Simulation summary

According to r2SCAN+U, Fe3Ca3SbSi2O14 [#150] has a spontaneous magnetization of 0.20 T.
At the r2SCAN meta-GGA level, Cu5Pd6Co [#71] shows a spontaneous magnetization of 0.21 T and a Fermi-level spin polarization of -53 %.
According to r2SCAN+rVV10, Pu3Fr2S6 [#12] has a spontaneous magnetization of 0.45 T and a Fermi-level spin polarization of 100 %.
According to r2SCAN meta-GGA, YMgCo2Ni2 [Imm2] has a spontaneous magnetization of 0.46 T and a Fermi-level spin polarization of -14 %.
According to r2SCAN meta-GGA, IrRhSc4 [#15] has a spontaneous magnetization of 0.061 T and a Fermi-level spin polarization of 16 %.
According to r2SCAN+U, Nb3MnO8 [#8] has a spontaneous magnetization of 0.070 T.
According to r2SCAN+U, Pu4RbO12 [#2] has a spontaneous magnetization of 0.27 T.
At the r2SCAN+U level, Mn4Ac3CaO12 [#38] shows a spontaneous magnetization of 0.72 T and a Fermi-level spin polarization of 100 %.
At the r2SCAN meta-GGA level, Fe4WSc [#216] shows a spontaneous magnetization of 1.13 T and a Fermi-level spin polarization of 21 %.
According to r2SCAN meta-GGA, RhNi4 [#139] has a spontaneous magnetization of 0.81 T and a Fermi-level spin polarization of -70 %.
At the r2SCAN meta-GGA level, Pt5Co24 [#217] shows a spontaneous magnetization of 1.61 T and a Fermi-level spin polarization of -71 %.
At the r2SCAN meta-GGA level, Ni4Pt3 [Immm] shows a spontaneous magnetization of 0.60 T and a Fermi-level spin polarization of -67 %.
According to r2SCAN meta-GGA, VPd14Ag [P4/mmm] has a spontaneous magnetization of 0.028 T and a Fermi-level spin polarization of -42 %.
At the r2SCAN meta-GGA level, AgPuS2O8 [#12] shows a spontaneous magnetization of 0.34 T.
According to r2SCAN meta-GGA, Ce5P4S [#71] has a spontaneous magnetization of 0.23 T and a Fermi-level spin polarization of 54 %.
At the r2SCAN meta-GGA level, Mg6RuGa2 [P-62m] shows a spontaneous magnetization of 0.062 T and a Fermi-level spin polarization of 2 %.
According to r2SCAN meta-GGA, In2Ca6NF [#225] has a spontaneous magnetization of 0.029 T and a Fermi-level spin polarization of 16 %.
At the r2SCAN meta-GGA level, TaMgSr2O6 [#225] shows a spontaneous magnetization of 0.091 T and a Fermi-level spin polarization of -92 %.
According to r2SCAN+U, NaLiMnCO7P [#4] has a spontaneous magnetization of 0.33 T.
At the r2SCAN meta-GGA level, BeNa2RbF6 [#15] shows a spontaneous magnetization of 0.064 T.
According to r2SCAN meta-GGA, Ni9Ga2Sn [P4/mmm] has a spontaneous magnetization of 0.18 T and a Fermi-level spin polarization of -65 %.
At the r2SCAN meta-GGA level, HfPu3Na4S8 [#166] shows a spontaneous magnetization of 0.51 T and a Fermi-level spin polarization of 100 %.
At the r2SCAN meta-GGA level, Ni2Se3 [P-31c] shows a spontaneous magnetization of 0.040 T and a Fermi-level spin polarization of 59 %.
At the r2SCAN meta-GGA level, SnFe2MnN [#123] shows a spontaneous magnetization of 0.32 T and a Fermi-level spin polarization of -34 %.